Relaxed structures from a DFT study of these cases:
- an O vacancy with added H near the interface of amorphous Al2O3 on amorphous SiO2
- an O vacancy near the interface of amorphous Al2O3 on amorphous SiO2

They can include metastable forms and reference structures, such as a clean host or a free molecule. Learned potentials proposed many of the starting structures, and made any amorphous part.

A periodic cell (Al52HO147Si35, charge +3), relaxed in HSE06:
235
Lattice="11 0 0 0 11 0 0 0 24.3453" pbc="T T T"
Al 5.396 1.095 0.1
Al 2.498 2.943 0.096
Al 2.427 8.499 0.073
O 2.937 6.427 0.259
Si 7.154 7.492 0.256
O 1.041 2.006 0.386
O 4.065 2.192 0.449
Si 8.943 5.261 0.431
O 4.228 8.811 0.427
Al 6.026 4.875 0.543
O 2.392 10.391 0.618
Al 0.875 0.272 0.768
Al 10.543 2.883 0.868
O 7.681 4.427 1.137
O 9.5 1.59 1.234
O 6.074 6.613 1.169
Al 9.894 7.803 1.261
O 8.129 8.364 1.28
Al 3.854 10.161 1.605
O 5.165 0.357 1.781
O 2.662 3.693 1.756
O 9.494 6.1 1.758
O 1.928 8.116 1.753
O 5.492 4.045 2.01
Al 2.417 6.439 1.96
Al 4.185 2.929 2.119
Al 8.499 1.24 2.515
O 10.914 3.563 2.486
O 0.63 10.96 2.553
O 10.581 8.508 2.665
Al 7.455 9.142 2.824
O 7.458 10.893 2.834
Al 7.108 4.228 2.897
O 1.173 5.606 2.854
Al 5.452 6.908 2.872
Al 1.289 9.291 2.922
Al 10.345 5.193 3.026
O 5.841 8.575 2.999
Al 1.575 3.816 3.134
O 3.736 6.505 3.24
O 3.127 10.006 3.196
Al 5.922 0.953 3.342
O 7.202 2.356 3.301
O 4.388 2.063 3.652
O 8.748 4.322 3.724
O 6.408 5.695 3.776
Al 0.261 1.065 3.862
O 9.494 1.357 4.033
O 1.525 2.215 4.038
O 8.459 8.505 4.112
O 2.786 4.158 4.42
Al 10.25 7.974 4.392
O 10.254 6.178 4.499
O 0.971 8.704 4.602
Al 3.915 10.394 4.71
Al 8.53 2.808 4.795
Al 3.251 5.755 4.829
O 5.587 0.107 4.895
Al 3.085 2.408 4.996
O 0.1 0.227 5.459
Al 9.167 5.153 5.538
O 3.593 8.844 5.543
O 2.909 0.564 5.552
Al 6.39 5.745 5.6
Al 7.889 8.15 5.737
O 9.973 3.439 5.773
O 7.441 3.973 5.796
Al 9.384 0.385 5.944
O 4.632 5.45 5.874
O 7.973 1.53 6.014
O 8.006 6.389 5.961
O 6.112 7.646 5.965
Al 1.95 8.327 5.96
O 2.106 6.57 6.09
O 9.83 8.176 6.197
O 8.059 10.05 6.324
Al 1.52 0.124 6.514
Al 6.544 0.259 6.493
O 3.375 2.958 6.705
Al 4.801 8.464 6.723
O 5.671 9.898 7.182
Al 7.167 2.987 7.319
O 9.855 5.416 7.281
O 1.645 9.507 7.322
Al 10.585 3.833 7.369
Al 4.211 4.434 7.354
Al 9.931 7.129 7.604
O 9.867 0.113 7.742
O 1.371 1.337 7.741
O 1.272 4.141 7.676
O 5.857 4.132 7.684
Al 1.766 5.836 7.765
O 6.52 1.396 7.953
Al 8.675 9.874 8.019
Al 2.406 2.78 8.323
O 3.412 5.778 8.318
O 3.976 8.606 8.339
O 0.519 6.983 8.457
O 10.053 2.686 8.59
O 8.856 8.197 8.563
Al 10.926 1.189 8.726
Al 5.51 9.495 8.909
O 7.688 3.549 8.978
Al 2.47 9.319 8.957
O 3.894 3.552 9.106
O 7.342 10.16 9.155
Al 5.889 3.792 9.444
O 4.899 10.998 9.51
Al 6.522 0.792 9.837
O 6.119 8.168 9.912
O 1.57 2.481 9.957
Al 8.927 2.962 10.005
O 2.445 10.726 9.997
Al 7.858 8.527 10.075
Al 3.604 5.131 10.154
O 1.62 5.303 10.193
Al 0.799 6.822 10.24
O 10.923 0.417 10.322
O 5.551 5.227 10.34
O 1.947 8.163 10.279
O 8.448 1.204 10.394
O 6.015 2.424 10.678
O 7.982 6.942 10.94
O 9.108 9.581 10.893
Al 1.649 1.019 10.999
O 10.214 3.773 10.998
Si 9.491 0.126 11.12
O 3.957 6.726 11.099
Al 5.824 6.845 11.116
Al 4.107 10.724 11.075
H 10.253 8.393 11.161
Al 1.264 3.795 11.282
O 10.446 7.419 11.318
O 3.154 3.969 11.624
Si 2.97 7.888 11.62
O 5.909 10.958 11.595
O 7.938 3.639 11.764
O 3.763 9.213 11.87
O 3.162 0.879 12.056
Si 6.519 2.908 12.199
Si 9.008 6.965 12.186
O 0.852 1.998 12.334
Si 9.431 4.065 12.421
O 9.748 0.503 12.647
O 0.83 4.79 12.694
O 1.934 7.226 12.654
O 6.142 7.537 12.714
O 5.436 3.882 12.902
O 9.254 5.569 12.885
O 6.925 1.67 13.148
Si 3.801 3.951 13.127
Si 6.212 0.196 13.177
O 8.649 8.044 13.285
Si 10.629 1.674 13.383
O 9.747 3.017 13.562
Si 1.671 5.855 13.563
Si 3.398 1.04 13.698
Si 7.08 8.315 13.768
O 7.015 9.951 13.75
O 3.161 5.232 13.896
O 4.829 0.37 13.98
O 3.389 2.628 13.962
O 2.308 0.218 14.515
O 10.976 1.201 14.847
O 0.761 6.342 14.773
O 6.895 7.809 15.261
Si 1.177 0.484 15.654
Si 0.069 6.478 16.228
O 0.659 10.133 16.294
O 9.884 5.395 16.449
O 10.412 7.94 16.452
O 1.764 1.459 16.751
Si 6.88 7.874 16.88
O 1.247 6.266 17.282
O 5.44 7.326 17.344
Si 10.789 9.247 17.326
O 7.164 9.438 17.301
O 7.863 6.735 17.458
O 8.196 1.217 17.582
Si 8.882 5.521 17.736
O 1.725 3.765 17.786
O 8.21 4.033 17.933
O 9.537 10.041 17.929
O 3.193 8.287 17.996
Si 8.042 10.619 18.05
Si 1.871 2.221 18.152
Si 1.926 5.26 18.327
O 3.489 5.683 18.371
Si 4.252 7.121 18.378
Si 8.039 2.542 18.573
O 0.674 8.856 18.606
O 3.321 1.957 18.817
O 9.761 6.071 18.99
Si 2.199 8.966 19.063
O 0.772 1.647 19.221
O 6.562 2.29 19.224
O 2.619 10.495 19.239
O 7.37 10.787 19.533
O 9.091 2.46 19.829
O 1.152 5.331 19.751
Si 3.365 0.753 19.896
O 4.758 7.312 19.924
Si 6.38 0.944 20.125
O 4.878 0.38 20.19
Si 10.687 5.779 20.288
O 2.365 8.161 20.452
Si 0.842 1.353 20.831
O 9.79 4.711 21.09
Si 3.698 7.561 21.118
O 2.437 1.198 21.181
Si 9.634 3.142 21.201
O 0.039 0.076 21.407
O 10.963 6.879 21.41
O 0.115 2.586 21.573
O 6.666 1.325 21.652
O 3.379 6.243 21.971
O 4.296 8.658 22.147
O 9.877 8.967 22.264
O 8.621 2.857 22.434
Si 10.117 10.509 22.622
Si 10.988 7.856 22.668
O 8.708 0.262 22.795
Si 7.753 1.549 22.8
O 1.471 8.383 23.026
O 2.438 4.171 23.294
Si 3.421 5.429 23.341
Si 5.078 9.221 23.391
O 5.13 10.787 23.41
O 4.939 4.929 23.62
O 6.506 8.471 23.551
O 8.005 6.293 23.9
O 10.476 7.261 24.107
O 10.789 10.492 24.089
O 6.935 1.797 24.188
O 10.05 4.263 24.29

A periodic cell (Al52O147Si35, charge +2), relaxed in HSE06:
234
Lattice="11 0 0 0 11 0 0 0 24.3453" pbc="T T T"
Al 5.39 1.074 0.114
Al 2.526 2.951 0.105
Al 2.429 8.497 0.073
O 2.93 6.414 0.252
Si 7.172 7.508 0.274
O 1.074 2.007 0.375
Si 8.936 5.252 0.427
O 4.233 8.787 0.421
O 4.089 2.201 0.477
Al 6.024 4.889 0.557
O 2.413 10.38 0.598
Al 0.899 0.269 0.743
Al 10.554 2.897 0.796
O 9.461 1.62 1.026
O 7.675 4.425 1.134
O 6.077 6.625 1.161
Al 9.903 7.781 1.281
O 8.148 8.353 1.313
Al 3.857 10.138 1.609
O 2.679 3.732 1.747
O 1.915 8.105 1.743
O 5.172 0.319 1.775
O 9.505 6.079 1.751
O 5.477 4.095 2.029
Al 2.407 6.425 1.958
Al 4.194 2.955 2.145
Al 8.511 1.287 2.367
O 10.936 3.604 2.396
O 0.643 10.93 2.519
O 10.575 8.477 2.691
O 7.514 10.899 2.767
Al 7.108 4.2 2.921
O 1.177 5.62 2.905
Al 5.445 6.911 2.854
Al 7.483 9.155 2.861
Al 1.279 9.269 2.93
Al 10.323 5.168 3.043
O 5.867 8.567 3.001
Al 1.57 3.812 3.119
O 7.178 2.342 3.193
O 3.729 6.515 3.23
O 3.123 9.982 3.194
Al 5.969 0.934 3.312
O 4.401 2.056 3.649
O 9.612 1.54 3.726
O 8.739 4.293 3.734
Al 0.269 1.058 3.819
O 6.394 5.708 3.789
O 1.55 2.197 3.988
O 8.466 8.538 4.184
O 2.79 4.15 4.404
Al 10.248 7.933 4.419
O 10.205 6.147 4.511
O 0.961 8.694 4.614
Al 3.921 10.399 4.701
O 5.609 0.069 4.844
Al 8.681 2.684 4.788
Al 3.195 5.765 4.815
Al 3.094 2.409 4.984
O 0.065 0.211 5.426
O 2.899 0.567 5.537
Al 9.111 5.078 5.549
O 3.576 8.851 5.544
Al 6.282 5.938 5.578
O 8.117 1.208 5.722
O 10.105 3.412 5.725
Al 7.935 8.135 5.829
O 7.626 3.777 5.86
O 4.591 5.491 5.86
O 7.943 6.338 5.961
O 6.105 7.722 6.004
Al 1.936 8.324 5.981
Al 9.43 0.121 6.092
O 2.084 6.566 6.095
O 9.849 8.098 6.227
Al 6.625 0.258 6.435
Al 1.507 0.134 6.502
O 8.081 9.905 6.508
O 3.388 2.976 6.697
Al 4.782 8.55 6.747
O 5.622 9.999 7.173
O 9.803 5.366 7.294
O 1.63 9.523 7.321
Al 7.161 3.112 7.413
Al 10.599 3.81 7.354
Al 4.207 4.465 7.354
O 1.353 1.362 7.715
O 1.277 4.144 7.692
O 5.865 4.253 7.706
Al 9.915 7.076 7.658
O 9.922 0.033 7.84
O 6.638 1.463 7.812
Al 1.763 5.84 7.8
Al 8.681 9.854 8.223
Al 2.411 2.788 8.32
O 3.418 5.802 8.318
O 0.517 6.976 8.44
O 3.965 8.667 8.353
O 10.011 2.684 8.588
O 8.799 8.13 8.596
Al 10.951 1.222 8.773
Al 5.509 9.565 8.917
Al 2.436 9.325 8.977
O 3.898 3.566 9.103
O 7.65 3.609 9.065
O 7.264 10.211 9.169
O 4.899 0.085 9.52
Al 5.847 3.83 9.487
Al 6.542 0.793 9.929
O 1.536 2.477 9.948
O 6.083 8.204 9.926
Al 8.912 2.987 10.046
O 2.429 10.753 9.99
Al 7.837 8.451 10.14
Al 3.582 5.174 10.173
O 1.634 5.321 10.178
Al 0.727 6.828 10.256
O 1.921 8.159 10.275
O 10.908 0.439 10.357
O 8.427 1.231 10.408
O 5.507 5.248 10.386
O 5.994 2.437 10.705
O 9.011 9.636 10.798
Al 1.626 1.023 11.022
O 10.209 3.776 11.033
O 7.862 6.891 11.004
Si 9.463 0.118 11.124
O 3.94 6.755 11.12
Al 4.092 10.751 11.068
Al 5.827 6.871 11.156
O 10.379 7.117 11.231
Al 1.237 3.832 11.27
O 3.134 3.97 11.627
Si 2.936 7.911 11.619
O 5.9 10.961 11.617
O 7.939 3.619 11.791
O 3.718 9.248 11.857
O 3.157 0.903 12.057
Si 9.067 6.934 12.131
Si 6.51 2.919 12.225
O 0.838 1.977 12.361
Si 9.424 4.088 12.467
O 9.703 0.499 12.654
O 0.819 4.786 12.712
O 1.93 7.253 12.685
O 6.081 7.598 12.756
O 5.419 3.891 12.92
O 9.149 5.558 12.969
Si 3.781 3.958 13.129
Si 6.205 0.193 13.201
O 6.898 1.676 13.177
O 8.654 8.054 13.205
Si 10.6 1.658 13.387
O 9.745 3.012 13.588
Si 1.656 5.873 13.558
Si 3.389 1.047 13.698
Si 7.119 8.321 13.748
O 7.027 9.966 13.783
O 3.143 5.238 13.901
O 4.812 0.364 13.993
O 3.38 2.633 13.974
O 2.297 0.22 14.512
O 0.753 6.344 14.784
O 10.939 1.157 14.85
O 6.98 7.808 15.257
Si 1.164 0.479 15.646
Si 0.06 6.487 16.228
O 0.685 10.129 16.323
O 9.879 5.403 16.468
O 10.4 7.949 16.466
O 1.744 1.477 16.73
Si 6.9 7.877 16.864
O 1.236 6.287 17.292
O 5.442 7.344 17.307
Si 10.794 9.248 17.34
O 7.174 9.441 17.306
O 7.854 6.738 17.497
O 8.196 1.221 17.585
O 1.74 3.781 17.763
Si 8.883 5.529 17.755
O 9.548 10.053 17.944
O 8.215 4.038 17.954
O 3.201 8.3 17.988
Si 1.873 2.236 18.126
Si 8.048 10.622 18.052
Si 1.929 5.272 18.315
O 3.492 5.697 18.349
Si 4.263 7.132 18.352
Si 8.043 2.542 18.58
O 0.676 8.846 18.622
O 3.324 1.957 18.786
O 9.768 6.079 19.006
Si 2.206 8.969 19.061
O 0.775 1.681 19.206
O 6.567 2.293 19.233
O 2.612 10.502 19.229
O 7.373 10.789 19.535
O 1.162 5.321 19.747
O 9.097 2.446 19.832
Si 3.366 0.762 19.875
O 4.776 7.305 19.899
Si 6.383 0.943 20.129
O 4.877 0.385 20.171
Si 10.699 5.769 20.296
O 2.395 8.165 20.448
Si 0.846 1.364 20.81
O 9.791 4.698 21.084
Si 3.728 7.553 21.106
O 2.441 1.215 21.159
Si 9.632 3.13 21.206
O 0.043 0.074 21.35
O 10.989 6.848 21.435
O 0.114 2.578 21.58
O 6.66 1.313 21.658
O 3.399 6.237 21.958
O 4.354 8.633 22.131
O 9.912 8.961 22.225
O 8.611 2.842 22.429
Si 10.137 10.507 22.58
O 8.715 0.237 22.745
Si 0.015 7.858 22.668
Si 7.759 1.524 22.803
O 1.505 8.378 23.004
O 2.465 4.157 23.277
Si 3.433 5.427 23.335
Si 5.088 9.218 23.395
O 5.094 10.787 23.402
O 4.955 4.938 23.617
O 6.535 8.51 23.581
O 8.02 6.314 23.907
O 10.833 10.508 24.03
O 10.504 7.303 24.118
O 6.936 1.753 24.188
O 10.046 4.289 24.231

A periodic cell (Al52O148Si35), relaxed in r2SCAN:
235
Lattice="11 0 0 0 11 0 0 0 24.3453" pbc="T T T"
Al 2.405 8.464 0.045
Al 5.352 0.994 0.124
Al 2.537 2.929 0.097
O 2.885 6.377 0.177
O 1.087 1.968 0.335
Si 7.152 7.453 0.262
Si 8.913 5.185 0.364
O 4.217 8.719 0.373
O 4.099 2.179 0.477
Al 6.015 4.852 0.555
O 2.426 10.329 0.589
Al 10.547 2.851 0.72
Al 0.919 0.234 0.766
O 9.397 1.614 0.877
O 7.673 4.361 1.1
O 6.089 6.565 1.175
Al 9.879 7.76 1.253
O 8.127 8.312 1.278
O 9.512 6.033 1.649
Al 3.851 10.02 1.64
O 5.132 0.222 1.744
O 2.699 3.762 1.706
O 1.9 8.054 1.708
Al 2.41 6.366 1.908
O 5.46 4.125 2.042
Al 4.202 2.954 2.15
Al 8.491 1.253 2.271
O 10.959 3.589 2.285
O 0.651 10.893 2.514
O 10.547 8.497 2.636
O 7.504 10.842 2.657
Al 7.128 4.106 2.944
Al 10.348 5.143 2.939
O 1.191 5.583 2.905
Al 5.472 6.785 2.922
Al 7.447 9.113 2.864
Al 1.265 9.232 2.911
O 7.119 2.274 3.021
O 5.843 8.468 2.973
Al 1.565 3.724 3.084
O 3.717 6.449 3.157
O 3.105 9.898 3.213
Al 5.968 0.869 3.256
O 9.668 1.494 3.531
O 4.441 2.042 3.631
O 8.803 4.188 3.724
O 1.692 2.053 3.788
Al 0.292 1.018 3.884
O 6.43 5.6 3.906
O 8.419 8.51 4.18
O 10.069 6.226 4.263
O 2.711 4.108 4.409
Al 10.204 7.974 4.383
O 0.954 8.659 4.57
Al 3.038 5.778 4.742
Al 3.898 10.345 4.729
O 5.602 10.918 4.716
Al 9.04 2.524 4.87
Al 3.134 2.372 4.958
Al 9.059 5.194 5.352
O 0.054 0.094 5.471
O 10.693 2.881 5.456
O 2.889 0.557 5.562
O 8.31 1.066 5.625
O 3.537 8.839 5.627
O 4.408 5.666 5.774
Al 6.202 5.934 5.784
Al 7.935 8.174 5.897
O 8.246 3.672 6.032
O 7.96 6.356 6.039
Al 1.86 8.342 6.001
O 1.974 6.582 6.054
O 6.088 7.718 6.14
O 9.886 8.062 6.184
Al 9.411 10.859 6.237
Al 6.654 0.208 6.293
O 7.976 9.851 6.487
Al 1.484 0.162 6.554
O 3.48 2.992 6.656
O 10.297 5.327 6.66
Al 10.891 3.727 6.934
Al 4.76 8.587 6.85
O 6.231 1.714 7.045
O 6.071 4.647 7.105
Al 7.051 3.181 7.209
Al 4.318 4.535 7.246
O 5.583 10.072 7.201
O 1.616 9.545 7.367
Al 9.862 6.837 7.563
O 1.436 4.133 7.659
Al 1.778 5.849 7.722
O 1.314 1.43 7.752
O 9.867 0.026 7.975
Al 2.543 2.805 8.27
O 10.029 2.972 8.331
O 3.453 5.806 8.294
O 0.488 6.885 8.411
O 8.879 8.152 8.501
O 4.001 8.749 8.484
Al 10.767 1.404 8.664
O 8.794 5.72 8.742
Al 5.701 9.642 8.937
O 7.375 3.361 9.004
O 4.194 3.578 8.986
Al 2.448 9.389 9.008
Al 8.891 9.843 8.98
Al 8.987 4.059 9.336
O 7.289 10.445 9.27
Al 7.843 7.073 9.404
O 6.271 7.934 9.588
O 5.026 0.078 9.747
Al 5.804 3.631 9.817
O 1.853 2.674 9.957
O 2.439 10.825 10.025
Al 3.668 5.308 10.118
O 1.737 5.402 10.221
Al 0.69 6.843 10.191
O 10.922 0.951 10.34
O 1.891 8.191 10.274
O 5.56 5.261 10.384
Al 6.654 0.637 10.503
O 9.56 9.835 10.599
Al 1.674 1.197 10.94
O 9.851 4.086 10.864
O 8.305 1.145 10.974
O 5.912 2.373 11.084
O 7.791 6.684 11.112
O 3.994 6.863 11.081
Si 9.643 0.296 11.232
Al 5.864 6.949 11.164
O 10.334 7.187 11.159
Al 4.056 10.762 11.163
Al 1.478 3.92 11.309
Si 2.908 7.948 11.608
O 3.294 4.092 11.695
O 3.649 9.282 11.943
O 5.819 10.888 11.954
O 3.145 0.953 12.121
Si 9.07 7.006 12.121
O 7.618 3.938 12.155
O 0.965 2.284 12.278
Si 9.202 4.216 12.357
Si 6.447 2.947 12.567
O 0.876 4.866 12.671
O 1.96 7.306 12.727
O 6.043 7.753 12.739
O 10.175 0.482 12.753
O 9.271 5.679 13.023
O 8.616 8.2 13.109
Si 10.76 1.897 13.335
O 5.335 3.878 13.29
Si 3.722 4.009 13.28
O 9.697 3.083 13.366
Si 6.129 0.224 13.507
O 6.861 1.687 13.5
Si 1.63 5.939 13.573
Si 3.292 1.087 13.762
Si 7.114 8.385 13.759
O 3.081 5.295 14.038
O 3.181 2.673 14.052
O 6.962 9.996 14.092
O 4.7 0.453 14.231
O 2.164 0.211 14.498
O 0.689 6.409 14.78
O 0.117 1.676 14.885
O 7.059 7.707 15.23
Si 1.073 0.616 15.629
Si 10.994 6.518 16.214
O 0.282 10.341 16.171
O 9.823 5.42 16.46
O 10.337 7.982 16.455
O 1.824 1.324 16.846
Si 6.884 7.834 16.827
O 5.407 7.299 17.223
O 1.158 6.299 17.302
Si 10.695 9.324 17.279
O 7.112 9.411 17.283
O 8.165 1.183 17.614
O 7.806 6.717 17.554
O 1.736 3.759 17.688
Si 8.858 5.518 17.77
O 3.22 8.35 17.924
O 8.216 4.011 17.985
O 9.455 9.975 18.061
Si 7.97 10.58 18.075
Si 1.883 2.235 18.154
Si 1.883 5.255 18.273
O 3.438 5.712 18.293
Si 4.236 7.136 18.29
O 0.721 8.976 18.463
Si 8.027 2.512 18.609
O 3.319 2.013 18.875
O 9.763 6.077 19.005
Si 2.217 9.007 19.001
O 0.764 1.739 19.244
O 6.544 2.279 19.256
O 2.628 10.525 19.271
O 7.285 10.749 19.548
O 1.133 5.237 19.72
O 4.749 7.299 19.838
Si 3.348 0.791 19.942
O 9.074 2.403 19.87
Si 6.357 0.938 20.173
O 4.848 0.401 20.251
Si 10.688 5.732 20.292
O 2.356 8.124 20.353
Si 0.82 1.39 20.845
O 9.742 4.684 21.07
Si 3.692 7.532 21.053
O 2.41 1.232 21.217
Si 9.59 3.118 21.246
O 0.019 0.079 21.319
O 0.009 6.815 21.416
O 0.076 2.584 21.636
O 6.668 1.31 21.684
O 3.382 6.198 21.891
O 4.328 8.616 22.067
O 9.932 8.954 22.166
O 8.564 2.84 22.46
Si 0.035 7.857 22.634
Si 10.143 10.494 22.57
O 8.711 0.212 22.732
Si 7.753 1.496 22.857
O 1.538 8.375 22.926
O 2.494 4.096 23.216
Si 3.431 5.394 23.285
O 5.106 10.737 23.349
Si 5.068 9.165 23.358
O 6.502 8.424 23.535
O 4.963 4.939 23.585
O 8.006 6.271 23.859
O 10.867 10.492 24.001
O 10.047 4.256 24.142
O 10.532 7.336 24.086
O 6.896 1.696 24.214

A periodic cell (Al52O148Si35), relaxed in r2SCAN:
235
Lattice="11 0 0 0 11 0 0 0 24.3453" pbc="T T T"
Al 2.42 8.488 0.047
Al 5.38 1.092 0.088
Al 2.465 2.943 0.062
O 2.912 6.429 0.209
O 0.977 2.02 0.267
Si 7.157 7.577 0.349
O 4.203 8.851 0.346
O 4.051 2.196 0.427
Si 8.845 5.252 0.41
Al 5.924 4.963 0.595
O 2.326 10.404 0.626
Al 0.8 0.309 0.745
Al 10.455 2.877 0.777
O 9.388 1.579 1.093
O 7.571 4.446 1.094
O 6.027 6.696 1.194
Al 9.901 7.777 1.26
O 8.155 8.373 1.397
Al 3.83 10.193 1.563
O 5.19 0.305 1.717
O 2.597 3.665 1.701
O 9.476 6.078 1.69
O 1.944 8.114 1.705
O 5.376 4.125 2.027
Al 2.413 6.439 1.956
Al 4.128 2.942 2.131
O 10.894 3.588 2.336
O 0.582 0.018 2.522
Al 8.42 1.301 2.464
O 10.598 8.531 2.61
O 1.152 5.6 2.811
Al 1.328 9.37 2.81
Al 7.047 4.17 2.924
O 7.462 10.884 2.888
Al 10.28 5.152 2.977
Al 5.487 6.915 2.954
Al 1.511 3.795 3.097
Al 7.599 9.146 3.068
O 7.024 2.323 3.16
O 3.751 6.509 3.202
O 5.99 8.528 3.2
O 3.18 9.994 3.153
Al 5.86 0.884 3.362
O 4.289 1.98 3.591
O 8.722 4.25 3.61
O 9.489 1.563 3.837
O 6.423 5.67 3.794
Al 0.143 1.015 3.942
O 1.403 2.211 4.03
O 2.804 4.112 4.305
O 10.184 6.207 4.357
Al 10.374 8.005 4.371
O 8.639 8.617 4.397
O 1.094 8.904 4.443
Al 3.28 5.705 4.789
Al 3.789 10.293 4.781
Al 2.993 2.346 4.944
Al 8.787 2.863 4.872
O 5.441 0.094 4.956
O 2.73 0.515 5.497
Al 9.178 5.271 5.536
O 10.863 0.236 5.581
O 10.202 3.662 5.627
Al 6.432 5.783 5.653
O 3.456 8.788 5.662
O 7.61 4.071 5.827
O 4.677 5.328 5.781
O 8.036 6.54 5.836
O 2.156 6.503 5.982
Al 1.632 8.256 5.964
O 10.843 7.906 6.114
Al 7.776 8.306 6.071
O 8.356 1.756 6.247
O 6.012 7.588 6.239
O 7.791 10.201 6.176
Al 9.225 0.196 6.404
Al 1.384 0.095 6.543
Al 6.34 0.121 6.618
O 3.306 2.896 6.627
Al 4.609 8.392 6.906
Al 7.282 2.953 7.311
Al 10.611 3.904 7.32
Al 4.223 4.334 7.272
O 9.822 5.461 7.289
O 1.585 9.53 7.367
O 5.437 9.866 7.367
Al 10.113 7.165 7.488
O 5.851 3.979 7.589
O 1.292 4.171 7.629
O 8.822 8.344 7.587
O 1.242 1.358 7.74
Al 1.853 5.839 7.658
O 6.497 1.37 7.93
O 9.785 10.882 8.091
O 3.486 5.736 8.206
Al 2.341 2.779 8.281
O 0.68 7.003 8.382
O 10.017 2.789 8.55
O 3.872 8.55 8.566
Al 10.783 1.225 8.731
O 3.858 3.465 9.018
O 7.633 3.599 8.988
Al 2.294 9.236 8.993
Al 8.855 9.441 8.997
Al 5.474 9.433 9.128
O 7.231 10.155 9.247
Al 5.824 3.724 9.396
Al 6.618 0.803 9.843
O 4.954 10.997 9.829
O 1.558 2.613 9.933
O 2.274 10.75 9.935
Al 8.921 3.195 10.032
O 8.506 8.007 10.043
Al 3.553 5.098 10.101
O 1.693 5.285 10.133
O 5.341 5.133 10.246
Al 0.758 6.747 10.161
O 8.455 1.456 10.345
O 10.914 0.746 10.424
O 1.835 8.151 10.393
O 5.939 8.32 10.408
O 6.013 2.376 10.734
O 9.177 10.03 10.82
Al 1.557 1.205 10.972
O 10.323 6.79 10.969
Al 7.464 9.163 11
Al 3.729 10.683 10.979
O 10.202 3.919 11.061
O 7.452 6.088 11.072
O 3.864 6.678 11.136
Si 9.486 0.514 11.201
Al 5.787 6.669 11.204
Al 1.234 3.905 11.285
Si 8.768 6.927 11.448
O 3.148 3.934 11.631
O 6.72 10.733 11.639
Si 2.933 7.872 11.67
O 7.977 3.601 11.869
O 3.658 9.256 11.901
O 3.038 0.954 11.967
Si 6.547 2.905 12.235
O 0.878 2.22 12.376
Si 9.38 4.37 12.478
O 8.156 8.236 12.51
O 9.677 0.89 12.741
O 0.896 4.912 12.703
O 9.131 5.876 12.849
O 5.465 3.912 12.903
O 2.02 7.344 12.879
O 5.807 7.366 12.947
Si 3.832 3.951 13.101
Si 6.343 0.102 13.177
O 6.848 1.663 13.254
Si 10.649 2.02 13.439
O 4.786 0.241 13.592
Si 3.399 1.038 13.577
Si 1.752 5.901 13.604
O 9.828 3.38 13.676
Si 6.951 8.172 13.704
O 3.217 5.202 13.935
O 3.485 2.592 13.957
O 6.836 9.818 14.015
O 2.323 0.227 14.447
O 0.078 1.473 14.877
O 0.907 6.271 14.909
O 7.268 7.628 15.204
Si 1.211 0.57 15.578
O 0.553 10.249 16.183
Si 0.13 6.472 16.274
O 10.468 7.947 16.44
O 9.946 5.387 16.497
O 1.939 1.396 16.731
Si 7.011 7.788 16.796
O 5.528 7.246 17.206
O 7.22 9.375 17.24
Si 10.832 9.288 17.261
O 1.227 6.304 17.44
O 8.261 1.168 17.554
O 7.935 6.71 17.573
O 1.731 3.741 17.735
Si 8.963 5.49 17.785
O 8.288 3.996 17.948
O 3.285 8.215 17.869
O 9.572 9.988 17.967
Si 8.074 10.562 18.012
Si 1.929 2.199 18.109
Si 1.967 5.215 18.343
O 3.544 5.619 18.306
Si 4.342 7.049 18.264
O 0.796 8.94 18.498
Si 8.11 2.493 18.551
O 3.354 2.013 18.867
Si 2.329 8.962 18.926
O 2.812 10.483 19.017
O 0.81 1.562 19.129
O 9.852 6.006 19.05
O 6.613 2.257 19.162
O 7.382 10.741 19.488
Si 3.42 0.717 19.839
O 9.149 2.396 19.822
O 1.242 5.197 19.804
O 4.829 7.256 19.821
Si 6.431 0.928 20.092
O 4.927 0.379 20.186
Si 10.778 5.681 20.342
O 2.484 8.21 20.351
Si 0.852 1.273 20.744
Si 3.792 7.557 21.04
O 2.424 0.998 21.114
O 9.823 4.638 21.128
Si 9.725 3.057 21.2
O 10.907 0.089 21.291
O 0.257 2.583 21.47
O 0.093 6.777 21.456
O 6.737 1.366 21.591
O 3.392 6.265 21.905
O 4.482 8.62 22.044
O 9.952 8.9 22.147
O 8.802 2.649 22.456
Si 10.08 10.447 22.549
Si 0.081 7.847 22.647
O 8.601 0.057 22.754
Si 7.785 1.444 22.8
O 1.567 8.423 22.922
O 2.468 4.162 23.227
Si 3.418 5.449 23.293
O 5.072 10.841 23.312
Si 5.105 9.266 23.35
O 4.951 4.993 23.574
O 6.556 8.605 23.648
O 8.001 6.402 23.924
O 10.804 10.503 23.978
O 6.931 1.753 24.137
O 10.588 7.346 24.11
O 9.93 4.266 24.194
